Calculated properties

LaF3(0001) slab, reaction La* + 3 F* + HNMe2(g) → La vacancy + LaF2(NMe2)(g) + HF(g) at a top La atom (originally bonded to 9 F), cell area 1.33 nm² by r2SCAN+rVV10 (remark: this method missed its lab check on which materials etch) -> overall reaction energy per atom removed 7.80 eV
ZnF2(110) slab, reaction Zn* + 2 F* + HBr(g) → Zn vacancy + ZnFBr(g) + HF(g) at a top Zn atom (originally bonded to 5 F), cell area 1.65 nm² by r2SCAN+rVV10 (remark: this method missed its lab check on which materials etch) -> overall reaction energy per atom removed 3.19 eV